- pristine ruthenium (0001) substrate, surface Ru atom (bonded to H and 9 Ru; level with the adsorbate-free surface's top heavy atom; one of 2 alike) beside the adsorbed product of the step OMe* → H2C=O* + H* (earlier: OMe is adsorbed alone), surface concentration Γ = 0.99 nm⁻²: r²SCAN ΔSCF on r²SCAN+rVV10 geometries (remark: the product may have lower forms) Ru 3d5/2 core-level binding energy relative to EF (calibrated against one experimental peak) 279.68 eV, ΔEB(Ru 3d5/2) relative to the substrate line -0.31 eV, initial-state contribution to the Ru 3d5/2 core-level shift relative to the substrate peak -0.24 eV, ΔBE_final(Ru 3d5/2) vs. substrate peak -0.07 eV
- the gas-phase dissociative ionization e⁻ + n-Si4H10 → SiH3SiHSiH2SiH3⁺ + H + 2 e⁻, parent molecule: tetrasilane: r²SCAN-D4//ωB97X-D3(BJ) (remark: not checked against measurements) thermodynamic threshold (T = 0 K) 10.22 eV
- the gas-phase dissociative ionization e⁻ + c-C3H6 → C3H5 (SMILES [CH]1CC1) + H⁺ + 2 e⁻, parent molecule: cyclopropane: CCSD(T)//ωB97X-D3(BJ) thermodynamic threshold (T = 0 K) 18.22 eV
- Al impurity replacing Hf at the 180° DW on (010) in the polar o-phase (Pca2_1) of HfO2, with the tetragonal pattern reversed and the polar layers in register, which is locally Pbca, charge -1, defect at (0, 0, 0) of the non-polar parent's cell, one defect per 53 Å² of wall, wall moving with oxygen staying in its cation tetrahedron: HSE06 on r²SCAN+rVV10 geometries (remark: not checked against measurements; uncorrected for its images' field, which can attract the wall) ΔE‡ of the domain-wall step through the defect, easier direction 1.525 eV, harder-direction activation barrier for a domain-wall step across the defect 1.784 eV, overall barrier to wall passage through the defect, lower-barrier direction 1.945 eV, overall activation energy for the domain wall to cross the defect, harder direction 1.945 eV
- amorphous GeS2, one Ar atom, at one cell's lowest site, centred 3.77 Å from the nearest atom of the undisturbed glass, closest contact Ar to S 3.76 Å: rev-vdW-DF2 on r²SCAN+rVV10 geometries (remark: not checked against measurements; a learned potential made the glass) solution energy (relative to the free gas, negative if bound) -0.25 eV
- W in Im-3m, cubic, compression ∥ [111], all other σij = 0: r²SCAN stiffness of the softest long-wavelength acoustic mode at 12% compressive strain 79.5 GPa, stiffness of the softest long-wavelength acoustic mode at 16% compressive strain 28.2 GPa
- Al-Ir compound Al3Ir in P6_3/mmc, hexagonal, (11-20) surface orientation, in-plane transport direction orthogonal to [1-100], no grain boundaries, purely diffuse surface scattering: r²SCAN + a Boltzmann size-effect model (remark: not checked against measurements; its bulk resistivity comes from a calculation that missed its lab check; the lattice has imaginary phonons at 295 K in one or more functionals) ρ_film (5 nm, 295 K) 68.6 micro-ohm cm, ρ_film (10 nm, 295 K) 53.1 micro-ohm cm, ρ_film (20 nm, 295 K) 43.2 micro-ohm cm
- reaction Sc(Me-amd)Cp2(g) + 3 Al(CH3)3(g) → Al3Sc(s) + 21/5 CpH(g) + 2 HCN(g) + 47/5 H2(g), Me-amd: N,N'-dimethylacetamidinate: r²SCAN+rVV10//rev-vdW-DF2 (remark: this method missed its lab check, putting depositions too far uphill) electronic energy of reaction 12.78 eV, reaction Gibbs energy at 200 °C with all gaseous species at partial pressures of 1 bar 4.96 eV, reaction Gibbs energy at 300 °C with all gaseous species at partial pressures of 1 bar 3.71 eV, reaction Gibbs energy at 400 °C with all gaseous species at partial pressures of 1 bar 2.45 eV